Task: estimate the PET-MAD-S 1.6 (machine-learned potential) result for NaAs [P4/mmm, tetragonal] (remark: without LO-TO splitting).
Answer: highest optical phonon frequency at Γ 219 cm-1

Task: estimate the PET-OMat-S (machine-learned potential) result for Pd₂In₇Sn₃ [P3m1, trigonal] (remark: without LO-TO splitting).
Answer: highest optical phonon frequency at Γ 144 cm-1

Task: estimate the PET-MAD-S 1.6 (machine-learned potential) result for ordered Cd₀.₅Zn₀.₅Se₀.₅Te₀.₅ [P3m1, trigonal] (-1.5% uniaxial strain along [1-100]) (remark: without LO-TO splitting).
Answer: highest optical phonon frequency at Γ 202 cm-1

Task: estimate the optB88-vdW result for ordered In₀.₅Al₀.₅P₀.₅As₀.₅ [R3m, rhombohedral] (+3% biaxial strain in the (0001) plane) (remark: without LO-TO splitting).
Answer: highest optical phonon frequency at Γ 346 cm-1